Simulation summary

Q: What does r2SCAN meta-GGA give for silicon at the symmetric [1-10] tilt boundary Σ3 (112) of fcc iridium (dopant on Ir site, 2.76 dopant atoms/nm²)?
A: The shortest Si-Ir distance is 2.54 Å, the Bader charge of the Si solute is 1.08 e and the expansion normal to the boundary, relative to the clean one is -0.06 Å.